DFT results

gas-phase reaction HF + Si(OH)(OSiH3)3 → H2O + SiF(OSiH3)3, second reactant: a molecular model of a lone silanol; surface modeled: silica by CCSD(T)//ωB97X-D3(BJ) (remark: not checked against measurements) -> Δ_rH(298 K) -38.6 kJ mol⁻¹
gas-phase reaction MoCl5 → MoCl4 + Cl by r²SCAN+rVV10//PBE0-D3(BJ) -> Δ_rH(298 K) 208.2 kJ mol⁻¹
gas-phase reaction Pt(CH3)3Cp → Pt(CH3)Cp + C2H6 by r²SCAN-D4//PBE0-D3(BJ) (remark: not checked against measurements; a ground state's spin is unsure) -> Δ_rH(298 K) 101.0 kJ mol⁻¹
gas-phase reaction Al(CH2CHCH2)(N(CH3)2)2 → Al(N(CH3)2)2 + CH2CHCH2 by ωB97M-V//PBE0-D3(BJ) (remark: not checked against measurements) -> Δ_rH(298 K) 296.5 kJ mol⁻¹
gas-phase reaction AlI → Al + I by RPBE//PBE0-D3(BJ) (remark: not checked against measurements) -> Δ_rH(298 K) 333.9 kJ mol⁻¹
gas-phase reaction cyclo[CH2CH2CH2CH2CH2CH2CH2CH2] → cyclo[CH2CH2CH2CH2CH2CH2CH2CH] + H by ωB97M(2)//PBE0-D3(BJ) -> Δ_rH(298 K) 395.3 kJ mol⁻¹
gas-phase reaction CH3C(CH2)NCCH2 → CH2CCH2 + CH2CNH by r²SCAN-D4//PBE0-D3(BJ) (remark: not checked against measurements) -> Δ_rH(298 K) 138.3 kJ mol⁻¹
gas-phase reaction MoO2Br2 + B(OH)(OSiH3)2 → MoO2(OB(OSiH3)2)Br + HBr, second reactant: a molecular model of boron's hydroxyl; surface modeled: silica by PBE0-D3(BJ)//ωB97X-D3(BJ) (remark: not checked against measurements) -> Δ_rH(298 K) 27.3 kJ mol⁻¹
gas-phase reaction As(OtBu)3 + NH3 → As(NH2)(OtBu)2 + tBuOH by ωB97M(2)//PBE0-D3(BJ) (remark: not checked against measurements) -> ΔH_rxn at 298 K 28.9 kJ mol⁻¹
gas-phase reaction Al(CH3CH(CH2)CH3)2(hfac) → Al(CH3CH(CH2)CH3)2 + hfac, hfac: hexafluoroacetylacetonate by RPBE//PBE0-D3(BJ) (remark: not checked against measurements) -> Δ_rH(298 K) 491.7 kJ mol⁻¹
gas-phase reaction BHCl2 → BHCl + Cl by CCSD(T)//PBE0-D3(BJ) (remark: not checked against measurements) -> Δ_rH(298 K) 502.8 kJ mol⁻¹
gas-phase reaction Mo(OMe)4 → MoH(OMe)3 + HCHO by ωB97M-V//PBE0-D3(BJ) (remark: not checked against measurements; a ground state's spin is unsure) -> ΔH_rxn at 298 K 139.5 kJ mol⁻¹, ΔG_rxn at 298 K and 1 bar 81 kJ mol⁻¹, ΔG_rxn at 500 K and 1 bar 40 kJ mol⁻¹, ΔG_rxn at 700 K and 1 bar -2 kJ mol⁻¹
gas-phase protolysis IrCp(CO)2 + CH3OH → Ir(CH3O)(CO)2 + CpH by ωB97M-V//ωB97X-D3(BJ) (remark: this method missed its lab check on transition metals' reaction enthalpies) -> Δ_rH(298 K) 166.3 kJ mol⁻¹, Gibbs free energy of reaction at 100 °C and 1 bar 158.5 kJ mol⁻¹, Gibbs free energy of reaction at 200 °C and 1 bar 156.7 kJ mol⁻¹, Gibbs free energy of reaction at 300 °C and 1 bar 155.0 kJ mol⁻¹, Gibbs free energy of reaction at 400 °C and 1 bar 153.3 kJ mol⁻¹
the gas-phase reaction NiF2 → NiF + F by rev-vdW-DF2//PBE0-D3(BJ) -> Δ_rH(298 K) 506.0 kJ mol⁻¹
the gas-phase reaction Al(CH3CH(CH3)O)(CH3)2 + Si(OH)(OSiH3)3 → Al(OSi(OSiH3)3)(CH3CH(CH3)O)(CH3) + CH4, second reactant: a molecular model of a lone silanol; surface modeled: silica by PBE0-D3(BJ)//ωB97X-D3(BJ) (remark: not checked against measurements; the new group bends back onto the metal, which a surface may not allow) -> Δ_rH(298 K) -177.0 kJ mol⁻¹
gas-phase reaction InMe2(NHtBu) → InMe2(NH2) + Me2C=CH2 by ωB97M(2)//PBE0-D3(BJ) (remark: not checked against measurements) -> ΔH_rxn at 298 K 66.2 kJ mol⁻¹
gas-phase reaction cyclo[CHCHCHCHCHCHCHCH] → cyclo[CCHCHCCHCHCHCH] + H2 by RPBE//PBE0-D3(BJ) (remark: not checked against measurements) -> Δ_rH(298 K) 240.9 kJ mol⁻¹
gas-phase protolysis Rh(acac)3 + HCl → Rh(acac)2Cl + Hacac, Hacac: acetylacetone (enol), acac: acetylacetonate by r²SCAN-D4//ωB97X-D3(BJ) (remark: the same calculation in ωB97M-V missed its lab check on transition metals' reaction enthalpies) -> Δ_rH(298 K) 88.2 kJ mol⁻¹
the gas-phase oxidative addition Ru(PhEt) + H2 → RuH2(PhEt), PhEt: ethylbenzene by r²SCAN-D4//ωB97X-D3(BJ) (ωB97X-V for some structures) (remark: the same calculation in ωB97M-V missed its lab check on transition metals' reaction enthalpies) -> Δ_rH(298 K) -154.8 kJ mol⁻¹
the gas-phase reaction Cu(P(CH3)3)(acac) → Cu(P(CH3)3) + acac, acac: acetylacetonate by CCSD(T)//PBE0-D3(BJ) (remark: not checked against measurements) -> Δ_rH(298 K) 440.8 kJ mol⁻¹
WOF4 + NH3 → W(NH2)(OH)F4 (addition, gas phase) by PBE0-D3(BJ)//ωB97X-D3(BJ) (remark: not checked against measurements) -> Δ_rH(298 K) 2.8 kJ mol⁻¹
gas-phase reaction Ir(CH2CHCH2)(CO)3 → Ir(CH2CHCH2)(CO)2 + CO by rev-vdW-DF2//PBE0-D3(BJ) (remark: not checked against measurements) -> Δ_rH(298 K) 83.1 kJ mol⁻¹
the gas-phase oxidative addition Co(CH2CHCH2)(CO)2 + NH3 → CoH(CH2CHCH2)(NH2)(CO)2 by ωB97M-V//ωB97X-D3(BJ) (remark: this method missed its lab check on transition metals' reaction enthalpies; a species has a lower, rearranged form) -> Δ_rH(298 K) 114.2 kJ mol⁻¹, Gibbs free energy of reaction at 100 °C and 1 bar 171.9 kJ mol⁻¹, Gibbs free energy of reaction at 200 °C and 1 bar 187.1 kJ mol⁻¹, Gibbs free energy of reaction at 300 °C and 1 bar 202.0 kJ mol⁻¹, Gibbs free energy of reaction at 400 °C and 1 bar 216.7 kJ mol⁻¹
gas-phase reaction Al(C2H5)2Cp → AlCp + CH3CH2CH2CH3 by r²SCAN-D4//PBE0-D3(BJ) (remark: not checked against measurements) -> Δ_rH(298 K) 33.2 kJ mol⁻¹